Simulation summary

Within DFT (r2SCAN), tetragonal Sr2Rh3ZnGa4 (space group P-4m2, No. 115) is found to have an elastic constant C11 of 134 GPa, an elastic constant C12 of 52.0 GPa, an elastic constant C13 of 86.6 GPa, an elastic constant C33 of 126 GPa, an elastic constant C44 of 33.3 GPa and an elastic constant C66 of 14.5 GPa.
Within DFT (r2SCAN), orthorhombic Mg2Ir2Ga (space group Immm, No. 71) is found to have an elastic constant C11 of 226 GPa, an elastic constant C12 of 152 GPa, an elastic constant C13 of 71.3 GPa, an elastic constant C22 of 297 GPa, an elastic constant C23 of 76.1 GPa and an elastic constant C33 of 138 GPa.
V3(PO4)2 (space group P21/c) was studied in r2SCAN+U, where its elastic constant C44 equals 45.2 GPa, its elastic constant C55 equals 32.1 GPa, its elastic constant C66 equals 36.6 GPa, its elastic constant C15 equals -17.7 GPa, its elastic constant C25 equals 6.6 GPa and its elastic constant C35 equals -1.7 GPa.
ZrCrNi4 (space group F-43m) was studied in DFT (r2SCAN), where its elastic constant C11 equals 287 GPa, its elastic constant C12 equals 127 GPa and its elastic constant C44 equals 102 GPa.
triclinic Cs2H2SiP4O14 (space group P-1, No. 2) was studied in DFT (r2SCAN), where its elastic constant C24 equals -3.1 GPa, its elastic constant C25 equals -2.6 GPa, its elastic constant C26 equals -8.1 GPa, its elastic constant C34 equals -8.1 GPa, its elastic constant C35 equals -3.0 GPa and its elastic constant C36 equals 3.9 GPa.
Within DFT (r2SCAN), LaPt3Al2 (space group P6/mmm) is found to have an elastic constant C11 of 264 GPa, an elastic constant C12 of 89.5 GPa, an elastic constant C13 of 106 GPa, an elastic constant C33 of 306 GPa and an elastic constant C44 of 72.1 GPa.
Within r2SCAN+rVV10, monoclinic GeO2N (space group Pm, No. 6) is found to have an elastic constant C46 of 1.0 GPa.
perovskite sodium nickel fluoride was studied in r2SCAN+U, where its elastic constant C11 equals 151 GPa, its elastic constant C12 equals 50.5 GPa, its elastic constant C13 equals 69.0 GPa, its elastic constant C22 equals 148 GPa, its elastic constant C23 equals 45.4 GPa and its elastic constant C33 equals 119 GPa.
tetragonal Fe6CoRh (space group P4/mmm, No. 123) was studied in DFT (r2SCAN), where its elastic constant C11 equals 337 GPa, its elastic constant C12 equals 106 GPa, its elastic constant C13 equals 156 GPa, its elastic constant C33 equals 286 GPa, its elastic constant C44 equals 113 GPa and its elastic constant C66 equals 68.0 GPa.
Within r2SCAN+U, tavorite-type lithium nickel fluorosulfate is found to have an elastic constant C44 of 48.4 GPa, an elastic constant C55 of 31.4 GPa, an elastic constant C66 of 25.8 GPa, an elastic constant C14 of 11.3 GPa, an elastic constant C15 of -3.3 GPa and an elastic constant C16 of -14.3 GPa.
double perovskite LiBa2ReO6 (space group Fm-3m, No. 225) was studied in DFT (r2SCAN), where its elastic constant C11 equals 133 GPa, its elastic constant C12 equals 75.0 GPa and its elastic constant C44 equals 69.3 GPa.
Within DFT (r2SCAN), CaInF5 (space group Immm) is found to have an elastic constant C11 of 194 GPa, an elastic constant C12 of 44.2 GPa, an elastic constant C13 of 16.3 GPa, an elastic constant C22 of 107 GPa, an elastic constant C23 of 10.8 GPa and an elastic constant C33 of 249 GPa.
triclinic InSe3 (space group P1, No. 1) was studied in r2SCAN+rVV10, where its elastic constant C11 equals 56.8 GPa, its elastic constant C12 equals 9.8 GPa, its elastic constant C13 equals 12.8 GPa, its elastic constant C22 equals 27.9 GPa, its elastic constant C23 equals 20.5 GPa and its elastic constant C33 equals 43.0 GPa.
triclinic SrCuO2(O2) (space group P-1, No. 2) was studied in DFT (r2SCAN), where its elastic constant C24 equals -7.2 GPa, its elastic constant C25 equals 0.3 GPa, its elastic constant C26 equals 13.5 GPa, its elastic constant C34 equals -13.6 GPa, its elastic constant C35 equals 7.7 GPa and its elastic constant C36 equals -14.8 GPa.
monoclinic Y4SiTe2Se (space group P2/m, No. 10) was studied in r2SCAN+rVV10, where its elastic constant C44 equals 60.3 GPa, its elastic constant C55 equals 58.5 GPa, its elastic constant C66 equals 46.4 GPa, its elastic constant C15 equals -20.7 GPa, its elastic constant C25 equals 21.3 GPa and its elastic constant C35 equals 0.3 GPa.
La2GeAs (space group Cmcm) was studied in r2SCAN+rVV10, where its elastic constant C44 equals 23.3 GPa, its elastic constant C55 equals 76.2 GPa and its elastic constant C66 equals 31.9 GPa.
Within DFT (r2SCAN), monoclinic SrNi2 (space group C2/m, No. 12) is found to have an elastic constant C44 of 19.1 GPa, an elastic constant C55 of 31.2 GPa, an elastic constant C66 of 28.6 GPa, an elastic constant C15 of -11.0 GPa, an elastic constant C25 of 11.0 GPa and an elastic constant C35 of 17.7 GPa.
monoclinic MnGe2F6 (space group P2_1/c, No. 14) was studied in r2SCAN+U, where its elastic constant C44 equals 17.3 GPa, its elastic constant C55 equals 11.8 GPa, its elastic constant C66 equals 9.9 GPa, its elastic constant C15 equals 2.3 GPa, its elastic constant C25 equals -2.0 GPa and its elastic constant C35 equals 9.1 GPa.
Within DFT (r2SCAN), Sc5Zn4In (space group P4/mmm) is found to have an elastic constant C11 of 118 GPa, an elastic constant C12 of 58.6 GPa, an elastic constant C13 of 66.1 GPa, an elastic constant C33 of 108 GPa, an elastic constant C44 of 71.2 GPa and an elastic constant C66 of 73.7 GPa.
hexagonal titanium monoselenide (space group P-6m2, No. 187) was studied in DFT (r2SCAN), where its elastic constant C11 equals 193 GPa, its elastic constant C12 equals 71.3 GPa, its elastic constant C13 equals 79.1 GPa, its elastic constant C33 equals 284 GPa and its elastic constant C44 equals 121 GPa.
monoclinic K6Fe2O5 (space group Cm, No. 8) was studied in r2SCAN+U, where its elastic constant C44 equals 8.1 GPa, its elastic constant C55 equals 10.6 GPa, its elastic constant C66 equals 16.2 GPa, its elastic constant C15 equals 6.8 GPa, its elastic constant C25 equals -4.9 GPa and its elastic constant C35 equals -0.7 GPa.
Within DFT (r2SCAN), monoclinic Pd8Si2Te (space group C2/m, No. 12) is found to have an elastic constant C11 of 175 GPa, an elastic constant C12 of 131 GPa, an elastic constant C13 of 115 GPa, an elastic constant C22 of 208 GPa, an elastic constant C23 of 146 GPa and an elastic constant C33 of 214 GPa.
orthorhombic K2Au3 (space group Immm, No. 71) was studied in DFT (r2SCAN), where its elastic constant C44 equals 12.1 GPa, its elastic constant C55 equals 6.7 GPa and its elastic constant C66 equals 25.4 GPa.
Within DFT (r2SCAN), orthorhombic La6MgIn5 (space group Cmmm, No. 65) is found to have an elastic constant C11 of 93.3 GPa, an elastic constant C12 of 12.3 GPa, an elastic constant C13 of 42.1 GPa, an elastic constant C22 of 91.3 GPa, an elastic constant C23 of 40.5 GPa and an elastic constant C33 of 62.0 GPa.